Simulation summary

At the PBEsol level, NaHZnSiO4 [No. 19] ((100)-plane biaxial strain: +2.25%, cell clamped out of plane) shows an electron effective mass m* of 0.44 mₑ.
At the r2SCAN+D3(BJ) level, ordered In0.25Ga0.75S [No. 156] ((0001)-plane biaxial strain: +2%) shows an electron effective mass m* of 0.20 mₑ.
At the LDA level, B2NP [No. 187] shows an electron effective mass m* of 0.08 mₑ.
According to r²SCAN, Ga5InN6 [No. 156] ((0001)-plane biaxial strain: -1%) has an electron effective mass m* of 0.17 mₑ.
According to PBEsol, ordered Hg0.5Zn0.5S [No. 156] has an electron effective mass m* of 0.06 mₑ.
At the r²SCAN level, BaSrZrTiO6 [P4/nmm] shows an electron effective mass m* of 0.65 mₑ.
At the r2SCAN+SOC level, KBiO2 [No. 166] (same cell size and shape as RbBiO2) shows an electron effective mass m* of 0.37 mₑ.
At the WC level, HfPtS2Se2 [Pm] (+6.75% shear strain between [010] and [100]) (remark: doubtful) shows an electron effective mass m* of 0.52 mₑ.
At the PBEsol level, alumotantite (AlTaO4) (uniaxial strain ∥ [010]: +2%) shows an electron effective mass m* of 0.87 mₑ.
At the PBEsol level, CdMnGeO4 [Imma] (remark: doubtful: the gap is so narrow that the bands may be inverted) shows an electron effective mass m* of 0.21 mₑ.
At the PBEsol level, GeSi3O8 [C2] (-0.5% uniaxial strain along [010]) shows an electron effective mass m* of 0.59 mₑ.
At the r²SCAN level, Au2ZnSiS4 [No. 121] (pressure: 4 GPa) shows an electron effective mass m* of 0.16 mₑ.
At the GFN1-xTB (tight binding) level, 8H-SiC [No. 186] (-4.5% uniaxial deformation along [0001], cell otherwise fixed) shows an electron effective mass m* of 0.54 mₑ. As measured, unstrained SiC (α, wurtzite, P63mc) has an electron mass of 0.6 m_e.
According to PBEsol+D3(BJ), B1 SrS (uniaxial strain ∥ [001]: +2%) (remark: doubtful) has an electron effective mass m* of 0.39 mₑ.
At the GFN1-xTB (tight binding) level, WMo3S7Se [P3m1] (-1% biaxial strain in the (0001) plane) (remark: doubtful: it relaxed to a cell whose proportions differ from the given one's by over 8%) shows an electron effective mass m* of 0.89 mₑ.
At the LDA level, MgHf2O5 [No. 63] (remark: doubtful) shows an electron effective mass m* of 1.54 mₑ.